First-principles data

| crystal | system | method | remark | result |
|---|---|---|---|---|
| dissociation of adsorbed H2 into 2 H adatoms on Ru(0001) with NH preadsorbed at 9.8 nm⁻² | 1.02 nm² of surface per periodic cell | rev-vdW-DF2 | this method missed its lab check on clean surfaces' barriers; the layer rearranges into a higher form than its reference, and a lower one may exist; getting through the layer probably has a higher barrier | E_TS − E_IS, with the adsorbed reactant as initial state 0.13 eV; reverse barrier referenced to the products adsorbed separately 0.38 eV; saddle-point energy with respect to the gaseous reactant 0.02 eV |
| reaction Ir(CH2CHCHCH2)(Cp)* → Ir(cyclo[CCHCHCHCH])(CH2CHCHCH2)* + H* on Ir(211) precovered with 7.7 NH per nm² | 1.82 nm² of surface per periodic cell | RPBE//rev-vdW-DF2 | the reactant is unbound in this method, so this means little | E_TS − E_IS, with the adsorbed reactant as initial state 1.44 eV |